Calculated properties

crystal & case & theory & remark & quadrupole coupling C_Q of ¹⁷O [MHz] \\
\hline
non-crystalline InGaZnO$_4$ formed by cooling at 270 kelvin per picosecond & O atom (bonded to 1 In and 2 Ga at 1.83 to 2.07 Å), quenched sample no. 5, free of defects & r2SCAN with semicore states & such values missed their lab check; a learned potential made the glass & 4.53 \\